SnZnS2 in P-6m2; r²SCAN+rVV10; formation energy per atom -0.58 eV/atom
GeSi11 in Pmm2, +1% axial strain in the [010] direction; MACE-MPA-0 (machine-learned potential); mean atomic volume 20.8 Å³/atom